Simulation summary

## tetragonal Ca2Rh4CuSb3 [P-4m2]
DFT (r2SCAN) results
average volume of calcium atoms by Bader partitioning: 14.0 Å3
average volume of rhodium atoms by Bader partitioning: 21.8 Å3
average volume of copper atoms by Bader partitioning: 14.8 Å3
average volume of antimony atoms by Bader partitioning: 23.2 Å3

## Mn2Au6In [C2/m]
DFT (r2SCAN) results
average volume of manganese atoms by Bader partitioning: 11.4 Å3
average volume of gold atoms by Bader partitioning: 20.1 Å3
average volume of indium atoms by Bader partitioning: 15.3 Å3